{"formula": "bare molybdenum(110)", "case": "reaction toluidine → C7H8N* + H* (by N-H scission; toluidine = p-toluidine), 10 Pa gas pressure, 1.12 nm² cell", "xc": "transition-state theory on r²SCAN+rVV10", "remark": "this method missed its lab check on sticking probabilities; assumes that the H is carried off; with estimated vibrations", "log10 of the net rate per site in s⁻¹, ignoring competing reactions (150 °C)": 3.4, "log10 of the net rate per site in s⁻¹, ignoring competing reactions (250 °C)": 4.3, "log10 of the net rate per site in s⁻¹, ignoring competing reactions (350 °C)": 4.3, "log10 of the net rate per site in s⁻¹, ignoring competing reactions (450 °C)": 4.3}
{"formula": "amorphous Si3N4 with 4.3×10¹⁴ cm⁻² NH2 and 4.3×10¹⁴ cm⁻² NH", "case": "reaction [C4H7O2]* + Ru(EtCp)2 → EtCp* + [C4H7O2]Ru(EtCp) (Ru(EtCp)2 = bis(ethylcyclopentadienyl)ruthenium) at a full inhibitor layer of butanoic acid (bound by nPrCOOH + NH2* → C4H7O2* + NH3; 4.3 per nm²), less one molecule per cell,, 10 Pa gas pressure, 1.16 nm² cell", "xc": "transition-state theory on r²SCAN+rVV10", "remark": "not checked against measurements; from a constrained structure, not a true saddle; its edge-sharing tetrahedra may be unusually reactive; one patch of a glass that a learned potential made; the final products' energy is unknown; the slab has a lower form; with estimated vibrations", "log10 of the net rate per site in s⁻¹, ignoring competing reactions (150 °C)": -56.0, "log10 of the net rate per site in s⁻¹, ignoring competing reactions (250 °C)": -45.6, "log10 of the net rate per site in s⁻¹, ignoring competing reactions (350 °C)": -38.5}
{"formula": "amorphous SiO2 with 4.1 OH per nm²", "case": "reaction O-H* + Ru(dmpd)2 → O-Ru(dmpd)* + Hdmpd (Ru(dmpd)2 = bis(2,4-dimethylpentadienyl)ruthenium) at a full inhibitor layer of (dimethylamino)trimethylsilane (bound by SiMe3(NMe2) + H* → SiC3H9* + C2H7N; 2.8 per nm²), less one molecule per cell,, 1.45 nm² cell, gas at 10 Pa", "xc": "transition-state theory on optB88-vdW//r²SCAN+rVV10", "remark": "not checked against measurements; one patch of a glass that a learned potential made; the slab has a lower form; with estimated vibrations", "log10 of the net rate per site in s⁻¹, ignoring competing reactions (150 °C)": -5.0, "log10 of the net rate per site in s⁻¹, ignoring competing reactions (250 °C)": -4.3, "log10 of the net rate per site in s⁻¹, ignoring competing reactions (350 °C)": -3.8}
{"formula": "bare ruthenium(0001)", "case": "reaction Ru(dmbd)(CO)3 → C9H9O3Ru* + H* (by C-H scission; Ru(dmbd)(CO)3 = tricarbonyl(2,3-dimethylbutadiene)ruthenium) at a full inhibitor layer of ethanol (bound by EtOH → C2H5O* + ½ H2; 5.7 per nm²), 10 Pa gas pressure, 1.57 nm² cell", "xc": "transition-state theory on rev-vdW-DF2//r²SCAN+rVV10", "remark": "not checked against measurements; an unconfirmed saddle; assumes that the H is carried off; the inhibitors move aside, over an unknown barrier; with estimated vibrations", "log10 of the net rate per site in s⁻¹, ignoring competing reactions (150 °C)": -23.1, "log10 of the net rate per site in s⁻¹, ignoring competing reactions (250 °C)": -19.2, "log10 of the net rate per site in s⁻¹, ignoring competing reactions (350 °C)": -16.6}